Simulation summary

Br1 P1 Sn1 (space group I4_1/a) | r2SCAN+rVV10 | G 9 GPa | elastic modulus (E) 23 GPa
InAsO4 (space group Cmcm) | r2SCAN | G 45 GPa | elastic modulus (E) 115 GPa